Computed values

At the r²SCAN, against HSE06's band edges level, Ag incorporated on the Cd sublattice in ordered Cd0.5Zn0.5S in P-4m2, tetragonal shows a defect's acceptor level, above the valence-band top of 0.94 eV and a defect's deepest level, from the nearer band edge of 0.94 eV.